First-principles data

LAK on r²SCAN geometries run on amorphous gallium-zinc oxide (5:1 Ga:Zn), O atom (bonded to 2 Ga and 2 Zn; 3.74 Å from the defect) at an O vacancy holding two H (charge 0; as two H on metals; the missing O was bonded to 3 Ga; nearest metals Ga at 1.8 Å, Ga at 2.1 Å, Ga at 2.2 Å, Ga at 3.1 Å and Zn at 3.4 Å) (remark: such values missed their lab check; a learned potential made the glass; the sign means little, as η is near 1) finished: ¹⁷O quadrupolar coupling constant C_Q = -2.54 MHz
LAK on r²SCAN geometries run on amorphous In-Zn oxide (In:Zn = 5:1), O atom (bonded to 4 In; 3.87 Å from the defect) at interstitial H (charge -1; as H on metal; nearest metals Zn at 1.7 Å, In at 1.9 Å, In at 2.3 Å, In at 3.1 Å and In at 3.4 Å) (remark: such values missed their lab check; a learned potential made the glass; usually not the lowest form at this charge) finished: ¹⁷O quadrupolar coupling constant C_Q = 1.94 MHz
HSE06 on r²SCAN geometries run on amorphous phase of In-Ga-Zn-O with 1:3:6 cation stoichiometry, O atom (bonded to 1 Ga and 3 Zn; 3.65 Å from the defect) at interstitial H (charge +1; as a hydroxyl; nearest metals Zn at 2.2 Å, Zn at 2.4 Å, Ga at 2.4 Å, In at 2.7 Å and Zn at 2.8 Å) (remark: such values missed their lab check; a learned potential made the glass) finished: ¹⁷O quadrupolar coupling constant C_Q = 2.60 MHz
HSE06 on r²SCAN geometries run on amorphous phase of In-Ga-Zn-O with 5:1:3 cation stoichiometry, O atom (bonded to 1 In and 3 Zn; 3.43 Å from the defect) at an O vacancy with one H 3.0 Å away (charge -1; as H on metal; the missing O was bonded to 1 Ga and 2 Zn; the metals nearest to the vacant site are Ga at 1.6 Å, Zn at 1.7 Å, Zn at 2.0 Å, Zn at 3.0 Å and Zn at 3.2 Å) (remark: such values missed their lab check; a learned potential made the glass; it may ionize in a larger cell; metals trap two of the electrons, and in HSE06 such forms are almost never as stable as charge +1) finished: ¹⁷O quadrupolar coupling constant C_Q = -4.92 MHz
LAK on r²SCAN geometries run on amorphous gallium-zinc oxide (1:1 Ga:Zn), O atom (bonded to 1 Ga and 3 Zn; 2.58 Å from the defect) at interstitial H (charge -1; as a hydroxyl; nearest metals Zn at 2.4 Å, Zn at 2.5 Å, Ga at 2.6 Å, Ga at 2.8 Å and Zn at 3.0 Å) (remark: such values missed their lab check; a learned potential made the glass; metals trap two of the electrons; includes a lasting rearrangement of the glass; the sign means little, as η is near 1) finished: ¹⁷O quadrupolar coupling constant C_Q = -3.42 MHz
HSE06 on r²SCAN geometries run on amorphous indium-zinc oxide (1:2 In:Zn), O atom (bonded to 4 Zn; 3.07 Å from the defect) at interstitial H (charge -1; as a hydroxyl; nearest metals Zn at 2.4 Å, Zn at 2.4 Å, In at 2.6 Å, In at 2.7 Å and Zn at 2.7 Å) (remark: such values missed their lab check; a learned potential made the glass; it may ionize in a larger cell; metals trap two of the electrons, and in HSE06 such forms are almost never as stable as charge +1; includes a lasting rearrangement of the glass) finished: ¹⁷O quadrupolar coupling constant C_Q = -1.61 MHz
HSE06 on r²SCAN geometries run on amorphous In-Ga-Zn oxide (In:Ga:Zn = 1:4:1), O atom (bonded to 1 In and 2 Ga; 3.98 Å from the defect) at interstitial H (charge -1; as H on metal; nearest metals Zn at 1.7 Å, In at 1.8 Å, Ga at 2.8 Å, Ga at 2.9 Å and Ga at 3.4 Å) (remark: such values missed their lab check; a learned potential made the glass; usually not the lowest form at this charge) finished: ¹⁷O quadrupolar coupling constant C_Q = 6.08 MHz
r2SCAN run on amorphous indium-gallium oxide (2:1 In:Ga), O atom (bonded to 2 In and 1 Ga; 2.66 Å from the defect) at interstitial H (charge -1; as H on metal; nearest metals Ga at 1.6 Å, In at 2.5 Å, In at 2.8 Å, In at 3.0 Å and Ga at 3.2 Å) (remark: such values missed their lab check; a learned potential made the glass; usually not the lowest form at this charge) finished: ¹⁷O quadrupolar coupling constant C_Q = 6.10 MHz, asymmetry parameter of the nuclear quadrupole interaction = 0.36
LAK on r²SCAN geometries run on amorphous phase of In-Ga-Zn-O with 1:3:2 cation stoichiometry, O atom (bonded to 1 In and 2 Ga; 2.94 Å from the defect) (the higher in coupling of 2 such) at interstitial H (charge -1; as H on metal; nearest metals Ga at 1.8 Å, In at 1.9 Å, Ga at 3.1 Å, Ga at 3.3 Å and Ga at 3.3 Å) (remark: such values missed their lab check; a learned potential made the glass; usually not the lowest form at this charge; includes a lasting rearrangement of the glass) finished: ¹⁷O quadrupolar coupling constant C_Q = 5.18 MHz
LAK on r²SCAN geometries run on amorphous In₂O₃ (a-In₂O₃), O atom (bonded to 4 In; 2.97 Å from the defect) at an O vacancy (charge +2; the missing O was bonded to 4 In; nearest metals In at 2.2 Å, In at 2.6 Å, In at 2.7 Å, In at 2.8 Å and In at 3.6 Å) (remark: such values missed their lab check; a learned potential made the glass; includes a lasting rearrangement of the glass) finished: ¹⁷O quadrupolar coupling constant C_Q = -1.66 MHz
r2SCAN run on amorphous gallium-zinc oxide (1:2 Ga:Zn), O atom (bonded to 2 Ga and 1 Zn; 3.74 Å from the defect) at interstitial H (charge -1; as a hydroxyl; nearest metals Zn at 2.5 Å, Ga at 2.5 Å, Zn at 2.6 Å, Ga at 2.7 Å and Zn at 2.8 Å) (remark: such values missed their lab check; a learned potential made the glass; it may ionize in a larger cell; metals trap two of the electrons, and in HSE06 such forms are almost never as stable as charge +1) finished: ¹⁷O quadrupolar coupling constant C_Q = 5.74 MHz, asymmetry parameter of the nuclear quadrupole interaction = 0.68
r2SCAN run on amorphous phase of In-Ga-Zn-O with 2:1:1 cation stoichiometry, O atom (of a hydroxyl; neighbours Ga at 1.91 Å (which has 5 O), Zn at 2.15 Å (4 O); H at 0.977 Å; 0.98 Å from the defect) at interstitial H (charge -1; as a hydroxyl; nearest metals Ga at 2.4 Å, In at 2.5 Å, Ga at 2.7 Å, Zn at 2.7 Å and In at 2.7 Å) (remark: such values missed their lab check; a learned potential made the glass; metals trap two of the electrons, and in HSE06 such forms are almost never as stable as charge +1; includes a lasting rearrangement of the glass) finished: ¹⁷O quadrupolar coupling constant C_Q = -5.39 MHz, asymmetry parameter of the nuclear quadrupole interaction = 0.70